DD-r2SCAN predicts that a silicon dopant on a zirconium site paired with an yttrium dopant on a zirconium site in m-O₂Zr (in its lowest form at each charge) (remark: not checked against measurements) has an algebraically smallest eigenvalue of P_ij, the elastic dipole tensor, in the -1 charge state with E_F at the valence-band edge (positive if the crystal expands) of 5.2 eV, a middle of the three eigenvalues of the elastic dipole P, charge state q = -1, Fermi level pinned at the VBM, P > 0 for expansion of 11.3 eV and a most positive principal value of the elastic dipole tensor for charge state -1, Fermi level pinned at the VBM (positive for an expansive defect) of 20.2 eV. r2SCAN gives P on Si's site next to vanadium (V, which isn't a vacancy) on Si's site in 4H-SiC (P63mc) (in its lowest form at each charge) (remark: not checked against measurements) an algebraically smallest eigenvalue of P_ij, the elastic dipole tensor, in the +1 charge state with E_F at the valence-band edge (positive if the crystal expands) of -4.1 eV, a middle of the three eigenvalues of the elastic dipole P, charge state q = +1, Fermi level pinned at the VBM, P > 0 for expansion of 2.9 eV and a most positive principal value of the elastic dipole tensor for charge state +1, Fermi level pinned at the VBM (positive for an expansive defect) of 6.7 eV. r2SCAN predicts that a germanium dopant on an yttrium site paired with a germanium dopant on an yttrium site in cubic O₃Y₂ (in its lowest form at each charge) (remark: not checked against measurements) has a lowest principal elastic dipole moment at charge 0 (positive sign: defect expands the lattice) of -8.8 eV, a P_2 (q = 0), elastic dipole tensor eigenvalue with P_1 ≤ P_2 ≤ P_3 (positive for expansion) of -4.8 eV and a largest eigenvalue of the defect force-dipole tensor at charge 0 (positive when the defect expands the lattice) of -2.9 eV. HSE06 predicts that the carbon–vacancy pair in α-Ge (in its lowest form at each charge) (remark: the spin is unsure) has an algebraically smallest eigenvalue of P_ij, the elastic dipole tensor, in the -1 charge state with E_F at the valence-band edge (positive if the crystal expands) of -19.1 eV, a middle of the three eigenvalues of the elastic dipole P, charge state q = -1, Fermi level pinned at the VBM, P > 0 for expansion of -19.1 eV and a most positive principal value of the elastic dipole tensor for charge state -1, Fermi level pinned at the VBM (positive for an expansive defect) of -4.4 eV. DD-r2SCAN predicts that a carbon dopant on an oxygen site paired with a tin dopant on a silicon site in α-quartz O₂Si (in its lowest form at each charge) (remark: the supercell may bias an open shell's anisotropy; not checked against measurements) has an algebraically smallest eigenvalue of P_ij, the elastic dipole tensor, in the -1 charge state with E_F at the valence-band edge (positive if the crystal expands) of 1.6 eV, a middle of the three eigenvalues of the elastic dipole P, charge state q = -1, Fermi level pinned at the VBM, P > 0 for expansion of 4.4 eV and a most positive principal value of the elastic dipole tensor for charge state -1, Fermi level pinned at the VBM (positive for an expansive defect) of 11.5 eV. r2SCAN gives a tantalum dopant on a hafnium site paired with an yttrium dopant on a hafnium site in o-HfO₂ (Pca2₁) (in its lowest form at each charge) (remark: the supercell may bias an open shell's anisotropy; not checked against measurements) an algebraically smallest eigenvalue of P_ij, the elastic dipole tensor, in the +1 charge state with E_F at the valence-band edge (positive if the crystal expands) of 3.0 eV, a middle of the three eigenvalues of the elastic dipole P, charge state q = +1, Fermi level pinned at the VBM, P > 0 for expansion of 4.6 eV and a most positive principal value of the elastic dipole tensor for charge state +1, Fermi level pinned at the VBM (positive for an expansive defect) of 10.9 eV. r2SCAN predicts that a phosphorus dopant on a silicon site paired with an oxygen vacancy in zircon-type O₄SiZr (in its lowest form at each charge) (remark: not checked against measurements) has an algebraically smallest eigenvalue of P_ij, the elastic dipole tensor, in the +1 charge state with E_F at the valence-band edge (positive if the crystal expands) of -9.8 eV, a middle of the three eigenvalues of the elastic dipole P, charge state q = +1, Fermi level pinned at the VBM, P > 0 for expansion of -5.1 eV and a most positive principal value of the elastic dipole tensor for charge state +1, Fermi level pinned at the VBM (positive for an expansive defect) of -3.1 eV. r2SCAN predicts that a boron dopant on a gallium site paired with a beryllium dopant on a gallium site in α-GaN (in its lowest form at each charge) (remark: not checked against measurements) has a lowest principal elastic dipole moment at charge 0 (positive sign: defect expands the lattice) of -22.3 eV, a P_2 (q = 0), elastic dipole tensor eigenvalue with P_1 ≤ P_2 ≤ P_3 (positive for expansion) of -22.2 eV and a largest eigenvalue of the defect force-dipole tensor at charge 0 (positive when the defect expands the lattice) of -14.4 eV. DD-r2SCAN predicts that a beryllium dopant on an aluminum site paired with an aluminum vacancy in wurtzite AlN (in its lowest form at each charge) (remark: the spin is unsure; the pair may not be bound; not checked against measurements) has an algebraically smallest eigenvalue of P_ij, the elastic dipole tensor, in the -2 charge state with E_F at the valence-band edge (positive if the crystal expands) of -10.6 eV, a middle of the three eigenvalues of the elastic dipole P, charge state q = -2, Fermi level pinned at the VBM, P > 0 for expansion of 7.8 eV and a most positive principal value of the elastic dipole tensor for charge state -2, Fermi level pinned at the VBM (positive for an expansive defect) of 10.7 eV. r2SCAN gives an yttrium dopant on a lanthanum site paired with an oxygen vacancy in hexagonal La₂O₃ (P3̄m1) (in its lowest form at each charge) (remark: the supercell may bias an open shell's anisotropy; not checked against measurements) an algebraically smallest eigenvalue of P_ij, the elastic dipole tensor, in the +1 charge state with E_F at the valence-band edge (positive if the crystal expands) of -3.0 eV, a middle of the three eigenvalues of the elastic dipole P, charge state q = +1, Fermi level pinned at the VBM, P > 0 for expansion of -1.9 eV and a most positive principal value of the elastic dipole tensor for charge state +1, Fermi level pinned at the VBM (positive for an expansive defect) of -1.0 eV. HSE06 predicts that an yttrium dopant on a zirconium site paired with an yttrium dopant on a zirconium site in ordered Hf₀.₅Zr₀.₅O₂ (Pc) (an ordered alloy, in its lowest form at each charge) (remark: the pair may not be bound; not checked against measurements) has an algebraically smallest eigenvalue of P_ij, the elastic dipole tensor, in the -2 charge state with E_F at the valence-band edge (positive if the crystal expands) of 11.8 eV, a middle of the three eigenvalues of the elastic dipole P, charge state q = -2, Fermi level pinned at the VBM, P > 0 for expansion of 22.5 eV and a most positive principal value of the elastic dipole tensor for charge state -2, Fermi level pinned at the VBM (positive for an expansive defect) of 23.8 eV. r2SCAN predicts that a nitrogen dopant on an oxygen site paired with a nitrogen dopant on an oxygen site in Cu₂O (Pn3̄m) (in its lowest form at each charge) (remark: the spin is unsure; the supercell may bias an open shell's anisotropy; not checked against measurements) has an algebraically smallest eigenvalue of P_ij, the elastic dipole tensor, in the +1 charge state with E_F at the valence-band edge (positive if the crystal expands) of -3.7 eV, a middle of the three eigenvalues of the elastic dipole P, charge state q = +1, Fermi level pinned at the VBM, P > 0 for expansion of -2.4 eV and a most positive principal value of the elastic dipole tensor for charge state +1, Fermi level pinned at the VBM (positive for an expansive defect) of -0.1 eV. RPBE predicts that Cu on Zr's site next to a vacancy of Zr in rock-salt ZrN (Fm-3m) (in the lowest form on its migration path) (remark: not checked against measurements) has a P_min, lowest principal value of the elastic dipole tensor P_ij (P > 0 for expansion) of -1.7 eV, a P_2, elastic dipole tensor eigenvalue with P_1 ≤ P_2 ≤ P_3 (positive for expansion) of -0.5 eV and a largest eigenvalue of the defect force-dipole tensor (positive when the defect expands the lattice) of -0.3 eV. HSE06 predicts that bromine in an interstitial position in alpha-quartz GeO₂ (in the lowest form on its migration path) (remark: a rival form or path lies close; not checked against measurements) has an algebraically smallest eigenvalue of P_ij, the elastic dipole tensor, in the -1 charge state with E_F at the valence-band edge (positive if the crystal expands) of 6.7 eV, a middle of the three eigenvalues of the elastic dipole P, charge state q = -1, Fermi level pinned at the VBM, P > 0 for expansion of 9.1 eV and a most positive principal value of the elastic dipole tensor for charge state -1, Fermi level pinned at the VBM (positive for an expansive defect) of 11.5 eV. r2SCAN predicts that indium in an interstitial position in zinc-blende SZn (F4̄3m) (in the lowest form on its migration path) (remark: a rival form or path lies close; not checked against measurements) has an algebraically smallest eigenvalue of P_ij, the elastic dipole tensor, in the +1 charge state with E_F at the valence-band edge (positive if the crystal expands) of 10.9 eV, a middle of the three eigenvalues of the elastic dipole P, charge state q = +1, Fermi level pinned at the VBM, P > 0 for expansion of 18.7 eV and a most positive principal value of the elastic dipole tensor for charge state +1, Fermi level pinned at the VBM (positive for an expansive defect) of 18.7 eV. DD-r2SCAN predicts that Mg on In's site next to Ti on In's site in bixbyite In2O3 (Ia-3) (in its lowest form at each charge) (remark: not checked against measurements) has a lowest principal elastic dipole moment at charge 0 (positive sign: defect expands the lattice) of -14.7 eV, a P_2 (q = 0), elastic dipole tensor eigenvalue with P_1 ≤ P_2 ≤ P_3 (positive for expansion) of -13.8 eV and a largest eigenvalue of the defect force-dipole tensor at charge 0 (positive when the defect expands the lattice) of -12.7 eV. HSE06 predicts that Te on As's site next to a vacancy of In in CuAu-I ordered InGaAs2 (P-4m2) (an ordered alloy, in its lowest form at each charge) (remark: the spin is unsure; not checked against measurements) has a lowest principal elastic dipole moment at charge 0 (positive sign: defect expands the lattice) of -7.5 eV, a P_2 (q = 0), elastic dipole tensor eigenvalue with P_1 ≤ P_2 ≤ P_3 (positive for expansion) of -5.4 eV and a largest eigenvalue of the defect force-dipole tensor at charge 0 (positive when the defect expands the lattice) of -0.4 eV.